Fm-3m Au(111) on C2/c Bi2Ti4O11(201) was studied in r²SCAN+rVV10, where its closest atomic contact across the interface equals 2.26 Å and its dipole potential step across the interface equals 0.23 eV.
a film of ZrB2(10-11) on La2SiO5(010) was studied in r²SCAN+rVV10, where its closest atomic contact across the interface equals 1.54 Å and its dipole potential step across the interface equals 1.43 eV.
a film of YSi(001) on Ag2BaGeS4(100) was studied in r²SCAN+rVV10, where its closest atomic contact across the interface equals 2.27 Å and its dipole potential step across the interface equals -1.34 eV.
Within r²SCAN+rVV10, a film of Ni3Se2(01-12) on AlF3(10-14) is found to have a closest atomic contact across the interface of 1.99 Å and a dipole potential step across the interface of -1.87 eV.
a film of Ti2AlC(0001) on CuGaSe2(110) was studied in r²SCAN+rVV10, where its closest atomic contact across the interface equals 2.50 Å and its dipole potential step across the interface equals 0.54 eV.
Within r²SCAN+rVV10, a film of CoB(210) on cubic BN(100) is found to have a closest atomic contact across the interface of 1.52 Å and a dipole potential step across the interface of 0.99 eV.
a film of ZnSnSb2(100) on GaSb(100), lattice match 2 was studied in r²SCAN+rVV10, where its minimum atom–atom separation across the interface equals 2.61 Å.
a film of CoSn(10-10) on AlInP2(001) [zincblende (100)] was studied in r²SCAN+rVV10, where its closest atomic contact across the interface equals 2.21 Å and its dipole potential step across the interface equals 0.03 eV.
a film of Fe4N(100) on Bi2GeO5(100) was studied in r²SCAN+rVV10, where its closest atomic contact across the interface equals 1.84 Å and its dipole potential step across the interface equals -1.66 eV.
P63/mcm Ta5N6(0001) on P21/c La2Si2O7(001) was studied in r²SCAN+rVV10, where its closest atomic contact across the interface equals 2.05 Å.
Within r²SCAN+rVV10, a film of Ti3O(10-10) on GdGaO3(110) is found to have a closest atomic contact across the interface of 1.89 Å and a dipole potential step across the interface of -0.47 eV.
a film of ZrW2(100) on NaMgAs(001) was studied in r²SCAN+rVV10, where its closest atomic contact across the interface equals 2.70 Å and its dipole potential step across the interface equals 2.55 eV.
a film of TiAl(101) on SiC2N4(111) was studied in r²SCAN+rVV10, where its closest atomic contact across the interface equals 2.00 Å.
a film of NiGe(011) on SbI3(0001) was studied in r²SCAN+rVV10, where its closest atomic contact across the interface equals 3.00 Å and its dipole potential step across the interface equals 0.24 eV.
a film of Ta4N5(100) on GaGeTe(0001) was studied in r²SCAN+rVV10, where its closest atomic contact across the interface equals 2.80 Å and its dipole potential step across the interface equals -0.52 eV.
a film of Nb(100) on Y6WO12(01-12) was studied in r²SCAN+rVV10, where its closest atomic contact across the interface equals 1.98 Å and its dipole potential step across the interface equals 0.61 eV.